With transition-state theory on optB88-vdW//r2SCAN+rVV10, we obtain for the reaction HfCl4 → HfCl3* + Cl* on clean, unfunctionalized surface of amorphous HfO2 (cell footprint 1.19 nm², gas pressure set to 10 Pa) (remark: r2SCAN+rVV10 missed its lab check on sticking probabilities; an unconfirmed saddle; one patch of a glass that a learned potential made; other bonds change too; the adsorbed molecule has a nearly broken bond; with estimated vibrations) a Arrhenius activation energy of the reaction from the adsorbed state (250 °C) of 0.06 eV, a log10 of the rate constant of the reaction from the adsorbed state in s⁻¹ (250 °C) of 12.6 and a log10 of the forward rate per site in s⁻¹, ignoring the reverse reaction (250 °C) of 4.1.

With transition-state theory on rev-vdW-DF2//r2SCAN+rVV10, we obtain for the reaction HfCpCl3 → Hf(C5H5)Cl2* + Cl* (HfCpCl3 = trichloro(cyclopentadienyl)hafnium) on hydroxylated monoclinic ZrO2(-111), with 4.5 bridging OH per nm² (1.33 nm² cell, gas at 10 Pa) (remark: this method missed its lab check on sticking probabilities; includes a rearrangement of the surface) a Arrhenius activation energy of the reaction from the adsorbed state (250 °C) of 0.77 eV, a log10 of the rate constant of the reaction from the adsorbed state in s⁻¹ (250 °C) of 4.9 and a log10 of the forward rate per site in s⁻¹, ignoring the reverse reaction (250 °C) of 4.0.

With transition-state theory on r2SCAN+rVV10, we obtain for the reaction C4H12NOSi* + H2 → C4H13NOSi + H* at a full inhibitor layer of bis(dimethylamino)dimethylsilane (bound by SiMe2(NMe2)2 + H* → SiC4H12N* + C2H7N; 2.0 per nm²) on amorphous TiO2 with 4.1 OH/nm² (cell footprint 1.46 nm², gas pressure set to 10 Pa) (remark: this method missed its lab check on layers' densities and losses; one patch of a glass that a learned potential made) a Arrhenius activation energy of the reaction from the adsorbed state (250 °C) of 1.68 eV, a log10 of the prefactor of the reaction from the adsorbed state in s⁻¹ (250 °C) of 11.5, a log10 of the rate constant of the reaction from the adsorbed state in s⁻¹ (250 °C) of -4.7, a log10 of the reverse rate constant in s⁻¹ (250 °C) of 12.0, a Arrhenius activation energy of desorption of the gaseous product (250 °C) of 0.93 eV and a log10 of the prefactor of desorption of the gaseous product in s⁻¹ (250 °C) of 18.7.

Calculations on the reaction HfCp(NMe2)3 → C11H22HfN3* + H* (by C-H scission; HfCp(NMe2)3 = (cyclopentadienyl)tris(dimethylamido)hafnium) at a full inhibitor layer of thiophene (bound by thiophene → C4H4S*; 2.5 per nm²), less one molecule per cell, on clean Ru(0001) surface (cell footprint 1.57 nm², gas pressure set to 10 Pa) with transition-state theory on optB88-vdW//r2SCAN+rVV10 (remark: not checked against measurements; with estimated vibrations) yield a Arrhenius activation energy of the reaction from the adsorbed state (250 °C) of 0.48 eV, a log10 of the rate constant of the reaction from the adsorbed state in s⁻¹ (250 °C) of 8.5, a log10 of the reverse rate constant in s⁻¹ (250 °C) of 10.3 and a log10 of the reaction probability per collision (250 °C) of -2.5.

Calculations on the reaction O-H* + Hf(NMe2)4 → O-Hf(NMe2)3* + HNMe2 (Hf(NMe2)4 = tetrakis(dimethylamido)hafnium) at a full inhibitor layer of (dimethylamino)trimethylsilane (bound by SiMe3(NMe2) + H* → SiC3H9* + C2H7N; 2.7 per nm²), less one molecule per cell, on model native oxide of W: a-WO3, 4.1 OH nm⁻² (cell footprint 1.46 nm², gas pressure set to 10 Pa) with transition-state theory on optB88-vdW//r2SCAN+rVV10 (remark: not checked against measurements; from a constrained structure, not a true saddle; may be too low, as electrons probably enter the slab's coarsely sampled conduction band; one patch of a glass that a learned potential made; the top may be a constrained point on the way into the layer; with estimated vibrations) yield a Arrhenius activation energy of the reaction from the adsorbed state (250 °C) of 1.49 eV, a log10 of the rate constant of the reaction from the adsorbed state in s⁻¹ (250 °C) of -4.8, a log10 of the reverse rate constant in s⁻¹ (250 °C) of 5.6 and a log10 of the reaction probability per collision (250 °C) of -15.0.

With transition-state theory on r2SCAN+rVV10, we obtain for the reaction O-[C3H9Si]* + TaCl5 → O-TaCl4* + [C3H9Si]Cl at a full inhibitor layer of (dimethylamino)trimethylsilane (bound by SiMe3(NMe2) + H* → SiC3H9* + C2H7N; 0.7 per nm²) on methylated amorphous SiO2 (a model of SiOCH), with 2.8 Si-CH3 and 1.4 OH per nm² (1.45 nm² cell, gas at 10 Pa) (remark: not checked against measurements; one patch of a glass that a learned potential made; the slab may have a lower form; with estimated vibrations) a Arrhenius activation energy of the reaction from the adsorbed state (400 °C) of 1.62 eV, a log10 of the prefactor of the reaction from the adsorbed state in s⁻¹ (400 °C) of 12.2, a log10 of the rate constant of the reaction from the adsorbed state in s⁻¹ (400 °C) of 0.0, a log10 of the reverse rate constant in s⁻¹ (400 °C) of -1.5 and a log10 of the reaction probability per collision (400 °C) of -13.9.

With transition-state theory on rev-vdW-DF2//r2SCAN+rVV10, we obtain for the reaction Ru(tmm)(CO)3 → Ru(CO)3* + tmm* (Ru(tmm)(CO)3 = tricarbonyl(trimethylenemethane)ruthenium) at a full inhibitor layer of pyridine (bound by pyridine → C5H4N* + H*; 3.8 per nm²), less one molecule per cell, on clean C54-TiSi2(001) surface (cell footprint 1.57 nm², gas pressure set to 10 Pa) (remark: not checked against measurements; an upper limit; from a constrained structure, not a true saddle; the inhibitors move aside, over an unknown barrier; the slab has a lower form; the true top may be higher; with estimated vibrations) a Arrhenius activation energy of the reaction from the adsorbed state (250 °C) of 1.64 eV, a log10 of the rate constant of the reaction from the adsorbed state in s⁻¹ (250 °C) of -4.3 and a log10 of the reaction probability per collision (250 °C) of -17.5.

With transition-state theory on HSE06-D3(BJ)//r2SCAN+rVV10, we obtain for the reaction [C6H6N]* + Mo(NtBu)2(NMe2)2 → NMe2* + [C6H6N]Mo(NtBu)2(NMe2) (Mo(NtBu)2(NMe2)2 = bis(tert-butylimido)bis(dimethylamido)molybdenum) at a full inhibitor layer of aniline (bound by aniline + OH* → C6H6N* + H2O; 4.5 per nm²) on amorphous Al2O3 with 7.2 OH/nm² (cell footprint 1.11 nm², gas pressure set to 10 Pa) (remark: not checked against measurements; a higher saddle may lie on the way; a surface atom is drawn up, over an unknown barrier; an inhibitor lifts off the surface, over an unknown barrier; crowded by its periodic images; from a constrained structure, not a true saddle; includes a rearrangement of the surface; one patch of a glass that a learned potential made; the slab has a lower form; the top may be a constrained point on the way into the layer; with estimated vibrations) a Arrhenius activation energy of the reaction from the adsorbed state (250 °C) of 3.41 eV and a log10 of the rate constant of the reaction from the adsorbed state in s⁻¹ (250 °C) of -22.7.

With transition-state theory on r2SCAN+rVV10, we obtain for the reaction [C5H7O2]* + Hf(NMe2)4 → NMe2* + [C5H7O2]Hf(NMe2)3* (Hf(NMe2)4 = tetrakis(dimethylamido)hafnium) at a full inhibitor layer of acetylacetone (enol) (bound by Hacac → C5H7O2* + ½ H2; 2.7 per nm²), less one molecule per cell, on clean Cu(111) surface (cell footprint 1.48 nm², gas pressure set to 10 Pa) (remark: not checked against measurements; from a constrained structure, not a true saddle; with estimated vibrations) a Arrhenius activation energy of the reaction from the adsorbed state (250 °C) of 0.08 eV, a log10 of the prefactor of the reaction from the adsorbed state in s⁻¹ (250 °C) of 13.1, a log10 of the rate constant of the reaction from the adsorbed state in s⁻¹ (250 °C) of 12.4 and a log10 of the forward rate per site in s⁻¹, ignoring the reverse reaction (250 °C) of 4.1.

Calculations on the reaction O-[C3H9Si]* + Ru(EtCp)2 → O-Ru(EtCp)* + [C3H9Si]EtCp (Ru(EtCp)2 = bis(ethylcyclopentadienyl)ruthenium) at a full inhibitor layer of (dimethylamino)trimethylsilane (bound by SiMe3(NMe2) + H* → SiC3H9* + C2H7N; 3.4 per nm²) on (2×1)-reconstructed Si(100) with each dimer capped by one OH and one H (OH groups all on the same side of the row) (cell footprint 1.18 nm², gas pressure set to 10 Pa) with transition-state theory on rev-vdW-DF2//r2SCAN+rVV10 (remark: not checked against measurements; crowded by its periodic images; from a constrained structure, not a true saddle; with estimated vibrations) yield a Arrhenius activation energy of the reaction from the adsorbed state (250 °C) of 6.69 eV and a log10 of the rate constant of the reaction from the adsorbed state in s⁻¹ (250 °C) of -53.4.

With transition-state theory on r2SCAN+rVV10, we obtain for the reaction OH* + BuSH → SBu* + H2O (BuSH = butanethiol) on amorphous Ta2O5 with 4.7 OH per nm² (1.27 nm² cell, gas at 10 Pa) (remark: this method missed its lab check on sticking probabilities; a lower path may exist; one patch of a glass that a learned potential made; the slab has a lower form) a Arrhenius activation energy of the reaction from the adsorbed state (250 °C) of 1.01 eV, a log10 of the prefactor of the reaction from the adsorbed state in s⁻¹ (250 °C) of 12.3, a log10 of the rate constant of the reaction from the adsorbed state in s⁻¹ (250 °C) of 2.5, a log10 of the reverse rate constant in s⁻¹ (250 °C) of 7.2 and a log10 of the reaction probability per collision (250 °C) of -4.7.

Calculations on the reaction EtOH → OEt* + H* (by O-H scission, with the H going to the surface's N; EtOH = ethanol) on TiN (100), bare (cell footprint 1.16 nm², gas pressure set to 10 Pa) with transition-state theory on optB88-vdW//r2SCAN+rVV10 (remark: r2SCAN+rVV10 missed its lab check on sticking probabilities) yield a Arrhenius activation energy of the reaction from the adsorbed state (250 °C) of 0.25 eV, a log10 of the rate constant of the reaction from the adsorbed state in s⁻¹ (250 °C) of 10.2, a log10 of the reverse rate constant in s⁻¹ (250 °C) of 10.6 and a log10 of the forward rate per site in s⁻¹, ignoring the reverse reaction (250 °C) of 4.5.